Relaxed structures from a DFT study of these cases:
- N on O's site with added H near the interface of amorphous Al2O3 on amorphous InGa3Zn2O8
- N on O's site near the interface of amorphous Al2O3 on amorphous InGa3Zn2O8

They can include metastable forms and reference structures, such as a clean host or a free molecule. Learned potentials proposed many of the starting structures, and made any amorphous part.

A periodic cell (Al52Ga30HIn10NO157Zn20, charge +3, net moment 1 μB), relaxed in r2SCAN:
271
Lattice="11 0 0 0 11 0 0 0 25.3497" pbc="T T T"
Ga 8.379 3.862 0.196
O 7.863 9.375 0.248
O 0.29 9.908 0.298
In 2.527 3.913 0.41
Zn 7.546 0.331 0.725
Zn 3.595 0.69 0.692
O 5.624 7.179 0.776
Ga 9.587 9.104 0.941
Ga 5.561 5.23 0.964
Ga 3.43 7.319 1.041
O 5.767 3.198 1.21
O 3.694 5.446 1.227
O 8.937 5.43 1.157
In 10.96 6.188 1.242
O 1.512 7.718 1.241
O 9.007 2.794 1.585
O 2.963 2.313 1.678
Zn 10.957 2.893 1.668
O 0.375 1.006 1.759
O 3.286 10.12 1.753
Zn 1.439 9.706 1.918
O 8.974 10.562 2.148
O 6.26 0.369 2.198
O 9.847 7.794 2.339
O 0.746 4.502 2.369
Ga 6.026 2.113 2.625
Zn 8.284 6.422 2.728
O 6.011 5.503 2.826
O 3.925 7.821 2.814
Ga 10.287 0.405 3.131
Zn 8.703 3.709 3.205
O 7.249 7.996 3.163
Ga 5.613 7.278 3.353
Ga 2.772 2.038 3.451
Ga 3.841 9.915 3.471
In 7.265 10.017 3.464
O 0.348 9.842 3.605
Zn 4.669 4.571 3.783
O 7.268 2.526 3.932
O 4.611 2.562 3.861
O 0.905 6.748 3.98
Ga 10.656 8.101 3.977
Ga 1.211 4.855 4.12
O 2.836 0.388 4.152
O 10.002 1.853 4.285
O 8.79 5.258 4.271
Zn 2.744 7.199 4.308
O 5.399 9.831 4.43
O 1.737 3.003 4.599
O 3.114 5.267 4.756
O 8.569 10.721 4.954
O 2.931 8.957 5.058
Zn 1.564 10.384 5.119
Ga 8.286 1.573 5.179
O 5.172 7.277 5.216
Ga 5.431 2.517 5.561
O 5.86 4.317 5.587
O 9.975 8.033 5.666
Zn 10.722 2.877 5.831
O 0.48 4.714 5.883
Ga 4.601 8.915 5.981
In 7.852 4.991 6.109
O 6.636 1.273 6.157
Zn 4.665 5.811 6.256
O 8.754 2.938 6.475
In 2.387 3.867 6.569
Zn 10.694 6.359 6.568
In 9.04 9.606 6.686
O 0.483 10.351 6.657
O 4.021 2.505 6.774
O 4.484 10.505 7.02
O 6.978 9.21 7.19
Ga 6.268 10.886 7.341
O 0.924 2.468 7.463
N 6.336 6.018 7.477
O 1.242 7.094 7.502
O 9.104 5.878 7.559
Ga 0.807 8.812 7.713
Zn 1.464 0.592 7.779
O 3.635 5.167 7.76
O 4.117 8.101 7.813
O 8.788 0.293 8.029
In 7.971 2.244 8.402
H 8.273 6.973 8.427
Ga 4.411 1.947 8.475
O 10.113 8.99 8.537
O 6.091 1.196 8.722
Zn 2.779 6.784 8.707
Ga 3.786 9.886 8.702
In 5.982 7.941 8.812
O 1.954 9.63 8.848
O 3.106 0.794 8.939
O 7.014 4.12 8.868
Ga 5.267 4.864 8.93
Ga 0.325 2.754 9.228
Zn 8.793 5.026 9.279
O 7.925 7.402 9.29
O 9.573 3.222 9.505
O 0.195 0.905 9.721
O 4.445 3.331 9.685
O 5.398 9.744 9.701
Ga 9.567 10.917 9.707
O 1.565 4.001 9.818
O 4.859 6.372 9.967
Ga 9.587 7.979 9.978
Zn 1.849 0.085 10.401
O 8.193 0.982 10.529
Zn 6.293 0.269 10.575
O 9.825 6.266 10.581
O 1.926 6.99 10.562
Ga 3.028 3.383 10.855
O 9.744 9.509 11.032
In 0.671 5.431 11.179
O 2.954 9.807 11.279
O 2.415 1.783 11.533
In 9.14 2.475 11.699
Ga 4.599 6.355 11.809
Ga 2.228 8.271 11.889
O 10.947 3.53 11.972
O 3.586 4.713 12.032
Zn 8.142 6.214 12.044
O 5.294 1.022 12.052
O 8.197 4.337 12.165
O 6.284 6.955 12.272
Zn 3.685 0.121 12.51
Ga 1.096 1.532 12.848
O 10.319 1.04 12.858
O 3.594 7.478 12.922
Ga 9.935 9.162 12.887
O 8.603 7.858 12.998
O 0.679 8.33 13.013
O 0.565 5.647 13.286
Ga 6.175 1.816 13.414
O 1.991 0.043 13.496
Ga 6.815 8.263 13.534
O 8.029 2.047 13.643
O 5.994 3.633 13.685
Al 0.056 4.033 13.702
Zn 4.117 4.112 13.763
O 6.64 10.055 13.761
Al 7.828 3.993 13.876
O 1.308 2.856 14.071
Al 0.719 7.052 14.292
O 9.762 10.021 14.485
Ga 9.473 0.924 14.639
O 9.555 3.964 14.611
O 7.553 5.584 14.755
Al 3.801 7.491 14.8
O 4.265 5.695 14.988
O 5.83 7.599 15.04
O 5.54 1.33 15.125
O 3.427 9.296 15.052
Al 2.056 10.459 15.136
O 2.148 6.769 15.216
Al 6.536 10.835 15.318
O 10.384 7.262 15.383
O 3.332 3.422 15.494
Al 5.933 5.772 15.605
Al 8.807 6.48 15.749
Al 1.498 2.498 15.849
O 8.116 0.353 15.943
O 10.596 1.883 15.917
Al 2.601 5.119 15.869
O 2.35 0.946 16.025
Al 10.005 8.983 15.991
O 0.751 9.627 16.043
O 0.894 4.274 16.124
O 8.314 8.208 16.076
Al 4.846 2.689 16.153
Al 9.9 3.554 16.413
O 5.893 4.114 16.463
O 5.808 9.788 16.503
Al 6.651 8.203 16.732
Al 4.138 9.368 16.694
O 9.073 5.17 16.942
O 8.185 2.855 16.962
O 4.138 7.649 16.957
O 6.777 6.365 17.157
Al 7.401 4.399 17.37
Al 8.072 1.199 17.503
O 4.413 1.947 17.649
O 2.724 5.319 17.611
O 2.996 10.188 17.636
O 1.646 2.51 17.798
Al 1.252 9.616 17.767
Al 2.796 1.02 17.91
Al 2.997 6.991 18.123
O 10.275 9.086 18.083
O 10.411 3.448 18.237
Al 1.284 4.321 18.22
O 1.506 7.942 18.238
O 6.637 0.608 18.342
O 9.47 0.792 18.51
O 6.969 8.529 18.459
O 1.002 0.176 18.604
Al 0.035 1.782 18.562
O 0.233 5.707 18.661
Al 7.361 6.827 18.937
Al 10.851 7.416 18.879
Al 9.565 5.014 18.997
O 7.62 4.772 19.09
O 9.118 6.851 19.128
Al 5.236 1.563 19.197
Al 6.49 10.053 19.373
Al 9.556 10.218 19.354
O 3.505 0.945 19.657
O 3.603 6.817 19.744
O 4.85 9.338 19.679
O 1.993 4.205 19.999
O 6.051 2.908 20.136
O 6.073 6.433 20.091
O 0.56 1.865 20.283
O 8.061 10.062 20.251
Al 1.101 0.123 20.487
Al 6.224 4.696 20.524
O 5.787 0.451 20.628
O 2.263 9.748 20.613
O 9.835 4.632 20.736
Al 3.044 5.465 20.682
O 0.289 7.494 20.689
Al 5.02 7.818 20.662
Al 3.947 10.517 20.681
O 10.582 10.216 20.766
Al 1.446 3.018 21.211
O 4.432 4.613 21.378
Al 6.622 1.796 21.492
Al 0.083 5.704 21.585
Al 1.9 8.244 21.594
O 1.818 6.322 21.707
O 6.351 8.53 21.67
O 3.701 8.13 21.933
Al 7.696 9.54 21.916
O 8.312 2.281 21.972
O 7.246 4.854 22.041
Al 8.855 4.074 22.131
O 2.797 2.414 22.235
O 1.102 0.369 22.287
O 0.641 4.046 22.392
O 4.019 10.905 22.506
Al 10.722 10.165 22.614
Al 4.21 3.398 22.66
O 9.2 9.049 22.736
O 9.927 6.071 22.823
O 7.177 0.064 22.878
O 5.701 2.465 22.851
Al 2.579 0.805 23.051
O 0.929 8.816 23.06
Al 8.506 1.296 23.474
Al 6.664 5.759 23.465
O 5.076 6.341 23.506
Al 4.312 7.875 23.538
Al 9.329 7.479 23.591
Al 5.458 10.777 23.573
O 10.031 0.461 23.882
O 9.342 3.753 23.892
Al 0.104 3.993 24.049
O 7.661 7.103 24.075
O 5.452 9.123 24.199
O 4.1 3.502 24.421
O 2.163 0.56 24.709
O 2.957 7.977 24.67
Al 5.755 2.607 24.77
O 6.712 4.556 24.831
Al 1.139 8.39 24.821
O 5.178 0.872 24.925
O 7.588 1.919 24.867
O 0.978 5.184 25.005
O 10.347 7.719 25.028
O 0.564 2.615 25.066
Al 6.661 8.186 25.108
Al 0.455 0.765 25.233

A periodic cell (Al52Ga30HIn10NO157Zn20, charge +3, net moment 1 μB), relaxed in r2SCAN:
271
Lattice="11 0 0 0 11 0 0 0 25.3497" pbc="T T T"
Ga 8.362 3.856 0.209
O 7.866 9.37 0.246
O 0.269 9.891 0.294
In 2.502 3.905 0.455
Zn 3.577 0.675 0.733
O 5.599 7.157 0.703
Zn 7.599 0.352 0.77
Ga 5.535 5.215 1.009
Ga 9.578 9.075 0.962
O 8.928 5.425 1.124
Ga 3.394 7.32 1.07
O 5.765 3.2 1.231
O 3.674 5.456 1.2
O 1.49 7.715 1.235
In 10.96 6.164 1.266
O 9.031 2.754 1.543
O 2.972 2.295 1.703
Zn 10.974 2.847 1.698
O 3.292 10.076 1.747
O 0.38 0.961 1.771
Zn 1.433 9.72 1.927
O 6.271 0.348 2.208
O 8.977 10.541 2.151
O 0.792 4.458 2.335
O 9.849 7.766 2.349
Ga 6.02 2.094 2.644
Zn 8.281 6.374 2.748
O 5.999 5.512 2.843
O 3.921 7.806 2.822
Ga 10.288 0.365 3.162
Zn 8.772 3.607 3.207
O 7.248 7.972 3.157
Ga 5.605 7.282 3.386
Ga 2.8 2.006 3.484
Ga 3.838 9.846 3.477
In 7.274 9.998 3.497
O 0.364 9.821 3.619
O 4.632 2.529 3.895
O 7.305 2.476 3.909
Zn 4.757 4.565 3.931
O 0.965 6.715 3.912
Ga 10.706 8.053 3.978
O 2.856 0.335 4.145
Ga 1.255 4.814 4.095
O 10.015 1.865 4.243
O 8.842 5.185 4.213
Zn 2.806 7.115 4.417
O 5.405 9.74 4.44
O 1.717 2.93 4.606
O 3.098 5.17 4.734
O 8.66 10.696 4.93
O 2.92 8.92 5.082
Zn 1.58 10.354 5.144
Ga 8.308 1.533 5.176
O 5.04 7.209 5.195
Ga 5.437 2.448 5.604
O 5.927 4.231 5.638
O 10.044 8.022 5.665
Zn 10.783 2.868 5.818
O 0.544 4.71 5.86
Ga 4.567 8.869 6.021
O 6.65 1.183 6.118
In 7.951 4.857 6.081
O 8.808 2.842 6.465
Zn 5.044 5.822 6.468
In 2.461 3.91 6.553
Zn 10.783 6.359 6.595
H 7.231 7.312 6.579
In 9.198 9.657 6.716
O 0.578 10.304 6.74
O 4.006 2.439 6.784
N 6.83 6.53 7.103
O 4.539 10.449 7.061
O 7.177 9.256 7.291
Ga 6.324 10.843 7.375
O 0.95 2.502 7.471
O 9.247 5.67 7.461
O 1.403 7.045 7.465
Zn 1.462 0.643 7.785
O 3.831 5.096 7.782
O 4.284 8.036 7.827
Ga 0.885 8.735 7.799
O 8.905 0.339 8.083
In 7.994 2.27 8.428
Ga 4.4 1.831 8.465
O 10.142 8.849 8.478
O 6.116 1.168 8.717
O 6.996 4.145 8.699
Zn 2.948 6.758 8.671
In 6.247 7.843 8.846
Ga 3.867 9.764 8.752
O 3.092 0.679 8.919
O 2.05 9.418 8.999
Ga 5.273 4.653 9.067
Ga 0.297 2.798 9.223
Zn 8.783 5.23 9.252
O 9.552 3.29 9.514
O 0.222 0.925 9.736
O 5.492 9.671 9.715
O 4.458 3.143 9.766
O 1.63 3.958 9.797
Ga 9.561 10.984 9.801
O 5.016 6.245 9.929
O 7.884 7.149 9.944
Ga 9.567 7.911 9.939
O 10.27 6.28 10.282
Zn 1.849 0.021 10.385
Zn 6.282 0.244 10.604
O 8.166 1.04 10.565
O 2.412 6.908 10.697
Ga 3.011 3.283 10.881
O 9.746 9.5 10.984
In 0.879 5.438 11.172
O 3.004 9.847 11.35
O 2.391 1.716 11.57
In 9.104 2.607 11.658
Ga 4.285 6.427 11.682
Zn 7.716 6.311 11.77
O 10.968 3.551 11.94
O 3.478 4.673 12.021
Ga 2.217 8.354 11.953
O 5.28 1.058 12.064
O 8.165 4.476 12.132
O 5.96 6.987 12.339
Zn 3.648 0.201 12.565
O 10.24 1.107 12.827
Ga 1.024 1.531 12.841
Ga 9.802 9.089 12.825
O 8.43 7.844 12.946
O 0.6 8.305 12.951
O 3.439 7.481 13.051
O 0.698 5.62 13.282
Ga 6.151 1.89 13.41
O 1.909 0.041 13.519
Ga 6.658 8.272 13.504
O 7.999 2.147 13.634
O 5.957 3.703 13.67
Al 0.042 4.053 13.654
Al 7.798 4.096 13.831
Zn 4.091 4.187 13.755
O 6.535 10.064 13.77
O 1.248 2.845 14.083
Al 0.729 7.048 14.253
O 9.708 10.029 14.399
Ga 9.415 0.957 14.58
O 9.546 4.069 14.589
O 7.483 5.606 14.797
Al 3.726 7.502 14.86
O 4.192 5.711 15.046
O 5.503 1.377 15.12
O 5.771 7.624 15.092
O 3.35 9.316 15.099
Al 1.977 10.468 15.151
O 2.07 6.797 15.323
O 10.335 7.278 15.271
Al 6.468 10.865 15.309
O 3.276 3.428 15.498
Al 5.87 5.797 15.633
Al 8.79 6.481 15.699
O 8.072 0.37 15.908
O 10.53 1.901 15.898
Al 1.449 2.496 15.851
Al 2.548 5.12 15.892
Al 9.953 8.989 15.865
O 2.295 0.936 16.059
O 8.302 8.207 16.097
O 0.664 9.646 16.07
Al 4.793 2.714 16.158
O 0.85 4.27 16.174
Al 9.872 3.586 16.39
O 5.836 4.133 16.489
O 5.76 9.824 16.525
Al 6.621 8.227 16.719
Al 4.087 9.393 16.71
O 8.154 2.885 16.948
O 9.04 5.205 16.947
O 4.094 7.678 17.001
O 6.713 6.389 17.193
Al 7.364 4.427 17.357
Al 8.061 1.222 17.467
O 2.688 5.305 17.64
O 4.37 1.95 17.655
O 2.958 10.182 17.702
O 1.598 2.502 17.821
Al 1.178 9.614 17.8
Al 2.751 1.021 17.928
Al 2.938 6.984 18.117
O 10.363 3.457 18.242
Al 1.225 4.319 18.213
O 10.271 9.091 18.192
O 6.623 0.641 18.334
O 1.471 7.944 18.271
O 9.425 0.796 18.522
O 6.937 8.565 18.453
O 0.961 0.182 18.638
Al 10.992 1.793 18.583
O 0.194 5.72 18.675
Al 7.324 6.85 18.925
Al 10.806 7.428 18.909
Al 9.525 5.026 18.991
O 7.57 4.789 19.089
Al 5.211 1.589 19.196
O 9.073 6.858 19.16
Al 6.491 10.101 19.334
Al 9.537 10.231 19.387
O 3.494 0.947 19.677
O 3.564 6.799 19.748
O 4.901 9.319 19.813
O 1.938 4.194 20.009
O 6.023 2.924 20.141
O 6.071 6.475 20.144
O 0.513 1.866 20.309
O 8.019 10.035 20.278
Al 1.067 0.131 20.511
Al 6.218 4.707 20.521
O 5.782 0.467 20.622
O 2.243 9.756 20.634
O 9.815 4.63 20.725
Al 2.993 5.436 20.68
O 0.251 7.494 20.721
Al 4.893 7.732 20.671
Al 3.923 10.544 20.723
O 10.533 10.255 20.821
Al 1.41 3.011 21.229
O 4.399 4.613 21.372
Al 6.606 1.822 21.493
Al 0.054 5.691 21.588
Al 1.851 8.248 21.61
O 1.788 6.317 21.713
O 6.284 8.615 21.704
O 8.295 2.298 21.957
O 7.232 4.848 22.043
O 3.655 8.137 21.953
Al 7.729 9.631 21.97
Al 8.855 4.094 22.134
O 1.1 0.374 22.31
O 2.773 2.421 22.251
O 0.604 4.04 22.402
O 4.013 10.921 22.528
Al 4.188 3.404 22.669
Al 10.712 10.187 22.656
O 9.866 6.03 22.818
O 9.186 9.047 22.762
O 7.171 0.102 22.895
O 5.675 2.462 22.858
Al 2.569 0.818 23.083
O 0.902 8.817 23.077
O 5.111 6.413 23.345
Al 8.524 1.388 23.498
Al 6.665 5.745 23.472
Al 9.327 7.462 23.599
Al 4.279 7.898 23.561
Al 5.452 10.826 23.598
O 10.014 0.481 23.895
O 9.328 3.677 23.889
O 7.64 7.121 24.035
Al 0.093 3.961 24.069
O 5.483 9.13 24.14
O 4.082 3.526 24.428
O 2.157 0.532 24.731
O 2.944 7.983 24.684
Al 5.728 2.621 24.793
O 6.684 4.561 24.833
Al 1.116 8.381 24.84
O 5.14 0.891 24.945
O 7.552 1.929 24.883
O 0.955 5.172 25.002
O 10.336 7.694 25.029
O 0.578 2.591 25.075
Al 6.665 8.19 25.11
Al 0.451 0.747 25.258

A periodic cell (Al52Ga30HIn10NO157Zn20, charge +4), relaxed in r2SCAN:
271
Lattice="11 0 0 0 11 0 0 0 25.3497" pbc="T T T"
O 0.429 9.962 0.245
In 2.582 3.871 0.268
Ga 5.551 5.264 0.331
O 7.999 9.266 0.267
Zn 3.709 0.754 0.754
Ga 9.707 9.165 0.835
Zn 8.086 0.95 1.024
O 9.081 5.291 1.038
O 6.428 6.814 0.969
O 5.909 3.386 1.113
In 10.994 6.222 1.236
Ga 3.308 7.327 1.226
O 3.848 5.465 1.268
O 9.142 2.686 1.378
O 1.519 7.791 1.37
Zn 0.152 2.931 1.572
O 0.508 1.035 1.716
O 3.077 2.443 1.718
O 3.375 10.2 1.846
Zn 1.491 9.952 1.911
O 9.134 10.644 2.072
O 6.546 0.737 2.235
O 9.835 7.831 2.229
Zn 8.079 6.551 2.277
O 0.706 4.573 2.436
Ga 6.088 2.441 2.648
Zn 9.096 3.853 2.896
O 4.071 7.795 2.858
Ga 10.38 0.501 3.143
Zn 4.332 4.803 3.155
O 7.327 8.077 3.343
In 7.34 10.104 3.262
Ga 2.835 2.15 3.502
O 6.072 5.541 3.489
Ga 5.706 7.343 3.64
O 0.386 9.916 3.614
Ga 3.862 10.053 3.59
O 7.415 2.969 3.846
O 4.654 2.792 3.867
O 9.011 5.451 3.912
Ga 10.572 8.193 3.855
O 10.017 2.037 4.113
Ga 1.27 4.94 4.149
O 2.819 0.509 4.224
O 0.869 6.879 4.166
O 5.519 10.006 4.349
Zn 2.739 7.398 4.4
O 1.793 3.12 4.636
O 3.117 5.446 4.597
O 8.61 10.929 4.791
In 7.43 4.865 5.047
Ga 8.199 1.744 5.059
O 3.111 9.101 5.116
Zn 1.603 10.35 5.185
O 5.256 7.391 5.495
O 9.853 8.145 5.538
Ga 5.263 2.616 5.652
Zn 10.665 2.975 5.719
O 0.488 4.777 5.908
Ga 5.171 9.175 6.005
O 5.764 4.322 6.133
Zn 4.495 5.79 6.139
Zn 10.842 6.556 6.122
O 6.621 1.512 6.162
O 8.769 3.089 6.303
In 8.917 9.749 6.516
In 2.261 3.842 6.724
O 0.385 10.344 6.655
O 3.792 2.389 6.756
O 6.913 9.237 6.901
N 7.853 6.171 7.001
O 4.596 10.369 7.315
O 0.727 2.468 7.405
O 8.968 6.329 7.425
O 1.146 7.172 7.431
H 7.152 6.615 7.641
Zn 1.28 0.622 7.764
O 3.575 5.222 7.796
Ga 0.54 8.828 7.786
In 7.685 2.503 8.032
Ga 6.418 10.631 8.038
O 8.369 0.244 8.09
Ga 4.266 1.713 8.394
O 9.774 8.95 8.419
Zn 2.588 6.829 8.684
O 6.016 1.364 8.804
O 6.8 4.348 8.774
O 4.151 7.969 8.771
O 2.926 0.601 8.878
Ga 3.636 9.733 8.872
Ga 4.997 4.643 9.04
O 1.716 9.427 9.011
Ga 10.981 2.732 9.121
O 9.241 3.198 9.453
O 10.957 0.848 9.556
O 4.099 3.121 9.613
O 5.757 9.948 9.731
Ga 9.333 10.855 9.709
O 1.313 3.859 9.762
O 7.631 7.085 9.924
Ga 9.308 7.85 9.867
Zn 8.294 5.003 9.96
O 9.999 6.176 10.098
In 5.729 7.888 10.165
Zn 1.604 10.938 10.327
O 4.916 5.862 10.404
O 8.146 0.846 10.75
O 2.085 6.751 10.714
Zn 6.262 0.525 10.766
Ga 2.698 3.113 10.802
O 9.688 9.389 10.938
O 3.05 9.729 11.14
In 0.473 5.304 11.168
O 2.164 1.493 11.439
In 9.101 2.4 11.706
Ga 3.632 6.054 11.674
Ga 2.134 8.338 11.889
O 10.824 3.466 12.049
O 8.111 4.56 12.005
O 5.111 1.161 12.14
O 3.108 4.342 12.126
Zn 7.617 6.441 12.11
O 5.99 7.57 12.2
Zn 3.593 0.095 12.459
O 10.224 0.873 12.828
Ga 9.836 9.176 12.825
Ga 0.986 1.312 12.879
O 3.369 7.376 12.939
O 0.577 8.293 12.916
O 8.466 7.94 13.067
O 0.589 5.59 13.235
Ga 6.143 1.811 13.49
O 1.939 10.822 13.463
O 7.998 2.109 13.577
O 5.984 3.663 13.59
Ga 6.727 8.541 13.587
Zn 4.112 4.018 13.743
Al 0.138 3.987 13.837
Al 7.817 4.062 13.752
O 6.583 10.323 13.838
O 1.347 2.668 13.981
Al 0.705 7.013 14.215
O 9.5 3.965 14.534
O 9.749 9.989 14.477
Ga 9.442 0.877 14.643
O 7.503 5.624 14.659
Al 3.757 7.444 14.779
O 4.247 5.669 14.915
O 5.815 7.644 15.028
O 3.434 9.239 15.046
O 5.543 1.433 15.227
O 2.101 6.758 15.212
Al 2.055 10.38 15.158
O 10.367 7.24 15.289
O 3.298 3.406 15.501
Al 6.495 10.944 15.465
Al 5.91 5.795 15.569
Al 8.793 6.477 15.666
Al 1.511 2.452 15.786
O 0.823 4.244 15.754
Al 2.524 5.097 15.81
O 10.58 1.872 15.857
Al 10.02 8.935 15.939
O 8.128 0.368 15.981
O 2.345 0.892 16.001
O 8.335 8.208 16.065
O 0.741 9.576 16.058
Al 4.805 2.747 16.229
Al 9.882 3.549 16.353
O 5.883 4.147 16.458
O 5.788 9.777 16.539
Al 6.681 8.206 16.713
Al 4.132 9.283 16.693
O 8.195 2.849 16.95
O 9.084 5.165 16.853
O 4.134 7.565 16.949
O 6.813 6.367 17.112
Al 7.433 4.409 17.319
Al 8.122 1.215 17.542
O 2.662 5.259 17.553
O 3 10.127 17.623
O 4.377 1.932 17.69
O 1.651 2.529 17.732
Al 1.23 9.556 17.794
Al 2.778 0.958 17.898
Al 2.997 6.917 18.131
O 10.439 3.44 18.2
O 1.532 7.887 18.246
O 10.342 9.078 18.183
O 6.664 0.594 18.336
Al 1.389 4.27 18.401
O 7.03 8.53 18.43
O 1.067 0.177 18.581
O 9.503 0.791 18.559
Al 0.068 1.775 18.575
O 0.318 5.642 18.77
Al 7.429 6.829 18.879
O 7.681 4.708 19.046
Al 9.626 4.988 19.01
Al 10.914 7.387 19.02
O 9.165 6.792 19.083
Al 5.225 1.511 19.202
Al 6.559 10.034 19.358
Al 9.613 10.206 19.416
O 3.512 0.849 19.689
O 3.656 6.767 19.74
O 4.97 9.271 19.766
O 2.227 4.128 20.032
O 6.138 6.393 20.009
O 6.05 2.874 20.105
O 0.694 1.87 20.263
O 8.097 9.976 20.292
Al 6.326 4.661 20.421
Al 1.244 0.105 20.478
O 5.825 0.413 20.619
O 2.345 9.652 20.646
O 0.325 7.469 20.748
Al 5.109 7.737 20.686
Al 4.014 10.427 20.733
O 9.914 4.643 20.77
Al 3.166 5.459 20.782
O 10.661 10.326 20.793
Al 1.617 2.952 21.243
Al 6.64 1.762 21.437
O 4.622 4.686 21.459
Al 0.291 5.743 21.524
Al 1.94 8.075 21.57
O 6.482 8.268 21.793
O 8.353 2.123 21.886
O 7.383 4.801 21.896
O 2.033 6.214 21.863
Al 8.925 3.865 22.004
O 3.84 8.001 22.005
Al 7.785 9.381 21.951
O 1.282 0.363 22.29
O 2.991 2.376 22.261
O 0.81 4.001 22.338
Al 4.355 3.41 22.648
Al 10.877 10.138 22.587
O 4.164 10.783 22.581
O 9.361 8.992 22.708
O 5.79 2.417 22.829
O 7.253 10.893 22.926
O 10.405 5.988 23.038
Al 2.76 0.766 23.071
O 1.078 8.802 23.084
Al 6.862 5.758 23.285
Al 8.56 1.128 23.399
Al 9.597 7.429 23.539
Al 4.408 7.832 23.633
O 9.465 3.715 23.724
Al 5.587 10.672 23.712
O 10.149 0.453 23.842
Al 0.154 4.323 23.906
O 5.294 6.317 23.921
O 7.907 7.021 23.926
O 4.291 3.67 24.415
O 5.579 8.999 24.357
O 6.891 4.427 24.531
O 2.297 0.679 24.738
O 7.697 1.914 24.743
Al 5.921 2.585 24.704
O 3.069 7.93 24.807
Al 1.246 8.412 24.837
O 5.227 0.911 24.925
O 0.663 2.762 24.992
O 10.504 7.736 25.029
Al 0.557 0.856 25.135
O 1.148 5.281 25.055
Al 6.923 8.025 25.092
Ga 8.513 3.82 25.331
